DFT results

GW (G0W0 from r2SCAN) gives sodalite-type Al₆Sr₄O₁₂Te a calculated energy band gap of 4.99 eV.
DFT-HSE06 predicts that Ti2TeSe3 [C2/m] has a calculated energy band gap of 0.00 eV.
DFT-HSE06 predicts that SnNaICl₂ [P2₁/m] has a calculated energy band gap of 3.50 eV.
DFT-r2SCAN gives GaNi₆B₂ [Immm] a calculated energy band gap of 0.00 eV.